{"formula": "KTbS₂(101̄4) (R3̄m) on top of boron arsenide (110) (F4̄3m)", "xc": "r2SCAN+rVV10", "work of separation [J/m²]": 0.404, "shortest distance across [Å]": 1.97, "interface dipole [eV]": -1.02}
{"formula": "carbon(0001) (P6₃/mmc) on top of calcium selenide (100) (Fm3̄m), fit 2", "xc": "r2SCAN+rVV10", "remark": "this method failed a lab check: work of separation", "work of separation [J/m²]": 0.265}
{"formula": "germanium telluride (112̄0) (R3m)/sodium nitrate (101̄4) (R3̄c) stack", "xc": "r2SCAN+rVV10 with HSE06 band edges", "valence offset (film less substrate) [eV]": 3.32, "conduction offset (film less substrate) [eV]": -1.10}
{"formula": "calcium oxide (001) (rock salt type) with a molybdenum(110) overlayer", "xc": "r2SCAN+rVV10", "remark": "this method failed a lab check: a work of adhesion's change between two substrates", "work of separation [J/m²]": 1.03, "work of adhesion (at most twice the metal's surface energy) [J/m²]": 1.03, "contact angle [degrees]": 134}
{"formula": "La₂BiO₂(103) (I4/mmm) deposited on hexaindium heptasulfide (001) (P2₁/m)", "xc": "r2SCAN+rVV10 with HSE06 band edges", "remark": "this method failed a lab check: a barrier's change between two metals on one substrate", "electron barrier [eV]": 0.00908, "hole barrier [eV]": 0.696}
{"formula": "silver(111) (Fm3̄m) on top of ruthenium(0001) (P6₃/mmc), fit 4", "xc": "r2SCAN+rVV10", "work of separation [J/m²]": 3.05, "shortest distance across [Å]": 2.67, "contact potential [eV]": -0.535}
{"formula": "Pt₃Ge(112) (I4/mcm) on top of zinc germanium arsenide (110) (I4̄2d)", "xc": "r2SCAN+rVV10", "shortest distance across [Å]": 2.36, "interface dipole [eV]": 0.435}
{"formula": "sodium(110) (Im3̄m) on top of gadolinium stannate (110) (Fd3̄m)", "xc": "r2SCAN+rVV10", "remark": "this method failed a lab check: work of separation", "work of separation [J/m²]": 1.35}
{"formula": "zinc oxide (101̄0) (P6₃mc)/tin dioxide (110) (P4₂/mnm) stack", "xc": "r2SCAN+rVV10 with HSE06 band edges", "valence offset (film less substrate) [eV]": 0.748, "conduction offset (film less substrate) [eV]": 0.417, "experiment": "the interface of ZnO with SnO2: valence band offset = 0 eV (in size)"}
{"formula": "aluminum fluoride (011̄2) (R3̄c)/gallium oxide (101̄1) (R3̄c) stack, fit 2", "xc": "r2SCAN+rVV10 with HSE06 band edges", "valence offset (film less substrate) [eV]": -2.25, "conduction offset (film less substrate) [eV]": 3.86}
{"formula": "Si₂CN₄(100) (Aea2)/strontium selenide (100) (Fm3̄m) stack", "xc": "r2SCAN+rVV10 with HSE06 band edges", "valence offset (film less substrate) [eV]": -0.880, "conduction offset (film less substrate) [eV]": 1.95}
{"formula": "praseodymium oxysulfide (011̄1) (P3̄m1) on top of tin dioxide (100) (P4₂/mnm)", "xc": "r2SCAN+rVV10", "work of separation [J/m²]": 0.930, "shortest distance across [Å]": 2.03, "interface dipole [eV]": -0.962}